First-principles data

[PBEsol] La₂CoCu₂ [Cmcm]: elastic shear modulus = 17 GPa, Young's modulus of elasticity = 46 GPa